First-principles data

Calculations on a freestanding 2.99-nm-thick (111)-oriented thin film of hafnium mononitride (Fm-3m, no. 225) (23 atomic layers, both faces Hf-terminated, 300 K, current along [10-1]) with PBEsol + non-self-consistent spin-orbit coupling on rescaled r2SCAN geometries (remark: not checked against measurements; a slightly lower magnetic state may exist) yield a G_ball/W of 26.3 G₀/nm, a ballistic conductance per unit cross-sectional area of 0.685 ×10¹⁵ S/m², a Sharvin conductance per unit area relative to the bulk value of 0.598 and a σ/σ_bulk (same constant τ) of 0.323.
Calculations on a freestanding 1.24-nm-thick (111)-oriented thin film of titanium disilicide (Fddd, no. 70) (with a the shortest axis and c the longest, 20 atomic layers, both faces Si-terminated and cut 0.28 Å above the next Si layer, with 4.4 N atoms/nm² adsorbed in an ordered layer on the top face, 300 K, current along [1-10]) with DFT (r2SCAN) (remark: not checked against measurements) yield a ballistic electrical conductance per unit width with a rigid -0.2 eV shift of the Fermi level of 6.97 G₀/nm, a ballistic electrical conductance per unit width with a rigid -0.1 eV shift of the Fermi level of 6.81 G₀/nm, a ballistic electrical conductance per unit width with a rigid +0.1 eV shift of the Fermi level of 6.11 G₀/nm and a ballistic electrical conductance per unit width with a rigid +0.2 eV shift of the Fermi level of 6.15 G₀/nm.
Calculations on a free-standing 2.39 nm thick (110) film of ScAl (Pm-3m) (10 atomic layers, 300 K, current along [1-10]) with DFT (r2SCAN) (remark: not checked against measurements) yield a ballistic electrical conductance per unit width with a rigid -0.2 eV shift of the Fermi level of 11.9 G₀/nm, a ballistic electrical conductance per unit width with a rigid -0.1 eV shift of the Fermi level of 11.4 G₀/nm, a ballistic electrical conductance per unit width with a rigid +0.1 eV shift of the Fermi level of 11.9 G₀/nm and a ballistic electrical conductance per unit width with a rigid +0.2 eV shift of the Fermi level of 12.5 G₀/nm.
With PBEsol on rescaled r2SCAN geometries, we obtain for a freestanding 0.2-nm-thick (11-20)-oriented thin film of Ni2Al3 (P-3m1, no. 164) (1 atomic layer, 300 K, current along [0001]) (remark: not checked against measurements) a G_ball/W of 3.78 G₀/nm, a ballistic conductance per unit cross-sectional area of 1.46 ×10¹⁵ S/m², a Sharvin conductance per unit area relative to the bulk value of 3.17 and a σ/σ_bulk (same constant τ) of 2.61.
Calculations on a freestanding 1.19-nm-thick (111)-oriented thin film of gold (Fm-3m, no. 225) (5 atomic layers, with 6.8 Cl atoms/nm² adsorbed in an ordered layer on the top face, 300 K, current along [10-1]) with DFT (r2SCAN) (remark: not checked against measurements; the adsorbed atoms are so close that they probably repel and overlap) yield a G_ball/W of 10.5 G₀/nm, a ballistic conductance per unit cross-sectional area of 0.685 ×10¹⁵ S/m², a Sharvin conductance per unit area relative to the bulk value of 0.759, a σ/σ_bulk (same constant τ) of 0.535 and a G_bal/G_bal,clean along the same crystal direction of 0.735.
Calculations on a free-standing 1.83 nm thick (100) film of TaP (I41md) (11 atomic layers, 300 K, current along [001]) with PBEsol + non-self-consistent spin-orbit coupling on rescaled r2SCAN geometries (remark: not checked against measurements; functionals differ widely on its moments) yield a G_ball/W of 1.77 G₀/nm, a ballistic conductance per unit cross-sectional area of 0.0755 ×10¹⁵ S/m², a Sharvin conductance per unit area relative to the bulk value of 3.98 and a σ/σ_bulk (same constant τ) of 2.03.
With RPBE on rescaled r2SCAN geometries, we obtain for a freestanding 3.09-nm-thick (100)-oriented thin film of osmium monosilicide (Pm-3m, no. 221) (21 atomic layers, both faces Si-terminated, 300 K, current along [010]) (remark: not checked against measurements; functionals differ widely on its moments) a G_ball/W of 20.8 G₀/nm, a ballistic conductance per unit cross-sectional area of 0.516 ×10¹⁵ S/m², a Sharvin conductance per unit area relative to the bulk value of 1.13 and a σ/σ_bulk (same constant τ) of 0.700.
With PBEsol on rescaled r2SCAN geometries, we obtain for a free-standing 1.11 nm thick (110) film of TaC (Fm-3m) (7 atomic layers, 300 K, current along [1-10]) (remark: not checked against measurements) a ballistic electrical conductance per unit width with a rigid -0.2 eV shift of the Fermi level of 9.12 G₀/nm, a ballistic electrical conductance per unit width with a rigid -0.1 eV shift of the Fermi level of 8.40 G₀/nm, a ballistic electrical conductance per unit width with a rigid +0.1 eV shift of the Fermi level of 9.25 G₀/nm and a ballistic electrical conductance per unit width with a rigid +0.2 eV shift of the Fermi level of 9.12 G₀/nm.
With PBEsol + non-self-consistent spin-orbit coupling on rescaled r2SCAN geometries, we obtain for a freestanding 0.69-nm-thick (111)-oriented thin film of purple gold (Fm-3m, no. 225) (6 atomic layers, both faces Al-terminated and cut 0.87 Å above the next Au layer, 300 K, current along [10-1]) (remark: not checked against measurements) a G_ball/W of 7.23 G₀/nm, a ballistic conductance per unit cross-sectional area of 0.808 ×10¹⁵ S/m², a Sharvin conductance per unit area relative to the bulk value of 1.21 and a σ/σ_bulk (same constant τ) of 0.794.
With DFT (r2SCAN), we obtain for a freestanding 1.78-nm-thick (10-10)-oriented thin film of titanium (P6_3/mmc, no. 194) (14 atomic layers, both faces Ti-terminated and cut 0.85 Å above the next layer, 300 K, current along [1-210]) (remark: not checked against measurements; magnetic here, unlike the bulk, perhaps spuriously; functionals differ widely on its moments; the density wasn't fully converged; its bands differ slightly from the self-consistent ones) a G_ball/W of 13.2 G₀/nm, a ballistic conductance per unit cross-sectional area of 0.577 ×10¹⁵ S/m², a Sharvin conductance per unit area relative to the bulk value of 0.942, a σ/σ_bulk (same constant τ) of 0.797 and a G↑/(G↑ + G↓) in the ballistic limit (↑ = majority spin) of 55 %.
Calculations on a freestanding 3.03-nm-thick (10-10)-oriented thin film of tungsten carbide (P-6m2, no. 187) (24 atomic layers, unlike faces with the top one C-terminated, 300 K, current along [0001]) with DFT (r2SCAN) (remark: not checked against measurements; magnetic here, unlike the bulk, perhaps spuriously; functionals differ widely on its moments; another spin state competes) yield a ballistic electrical conductance per unit width with a rigid -0.2 eV shift of the Fermi level of 15.3 G₀/nm, a ballistic electrical conductance per unit width with a rigid -0.1 eV shift of the Fermi level of 14.6 G₀/nm, a ballistic electrical conductance per unit width with a rigid +0.1 eV shift of the Fermi level of 13.3 G₀/nm and a ballistic electrical conductance per unit width with a rigid +0.2 eV shift of the Fermi level of 13.1 G₀/nm.
Calculations on a freestanding 0.61-nm-thick (001)-oriented thin film of palladium monosilicide (Pnma, no. 62) (8 atomic layers, both faces Si-terminated and cut 0.73 Å above the next Pd layer, 300 K, current along [010]) with RPBE on rescaled r2SCAN geometries (remark: not checked against measurements) yield a ballistic electrical conductance per unit width with a rigid -0.2 eV shift of the Fermi level of 7.00 G₀/nm, a ballistic electrical conductance per unit width with a rigid -0.1 eV shift of the Fermi level of 6.95 G₀/nm, a ballistic electrical conductance per unit width with a rigid +0.1 eV shift of the Fermi level of 5.70 G₀/nm and a ballistic electrical conductance per unit width with a rigid +0.2 eV shift of the Fermi level of 5.51 G₀/nm.
With PBEsol + non-self-consistent spin-orbit coupling on rescaled r2SCAN geometries, we obtain for a freestanding 2.92-nm-thick (111)-oriented thin film of tantalum mononitride (Fm-3m, no. 225) (23 atomic layers, both faces Ta-terminated, 300 K, current along [1-21]) (remark: not checked against measurements) a G_ball/W of 32.1 G₀/nm, a ballistic conductance per unit cross-sectional area of 0.857 ×10¹⁵ S/m², a Sharvin conductance per unit area relative to the bulk value of 0.540 and a σ/σ_bulk (same constant τ) of 0.364.
Calculations on a freestanding 1.1-nm-thick (110)-oriented thin film of nickel (Fm-3m, no. 225) (9 atomic layers, 300 K, current along [001]) with RPBE on rescaled PBEsol geometries (remark: not checked against measurements) yield a G_ball/W of 19.2 G₀/nm, a ballistic conductance per unit cross-sectional area of 1.31 ×10¹⁵ S/m², a Sharvin conductance per unit area relative to the bulk value of 0.745, a σ/σ_bulk (same constant τ) of 0.663 and a G↑/(G↑ + G↓) in the ballistic limit (↑ = majority spin) of 33 %.
Calculations on a freestanding 0.64-nm-thick (110)-oriented thin film of triniobium aluminide (Pm-3n, no. 223) (7 atomic layers, both faces Nb-terminated and cut 0.92 Å above the next Al layer, 300 K, current along [001]) with PBEsol on rescaled r2SCAN geometries (remark: not checked against measurements) yield a ballistic electrical conductance per unit width with a rigid -0.2 eV shift of the Fermi level of 6.92 G₀/nm, a ballistic electrical conductance per unit width with a rigid -0.1 eV shift of the Fermi level of 4.84 G₀/nm, a ballistic electrical conductance per unit width with a rigid +0.1 eV shift of the Fermi level of 3.89 G₀/nm and a ballistic electrical conductance per unit width with a rigid +0.2 eV shift of the Fermi level of 4.36 G₀/nm.
With PBEsol + non-self-consistent spin-orbit coupling on rescaled r2SCAN geometries, we obtain for a freestanding 1.25-nm-thick (0001)-oriented thin film of palladium silicide (P-62m, no. 189) (7 atomic layers, both faces Pd/Si-terminated and cut 1.75 Å above the next Pd/Si layer, 300 K, current along [1-100]) (remark: not checked against measurements) a G_ball/W of 4.08 G₀/nm, a ballistic conductance per unit cross-sectional area of 0.256 ×10¹⁵ S/m², a Sharvin conductance per unit area relative to the bulk value of 0.746 and a σ/σ_bulk (same constant τ) of 0.864.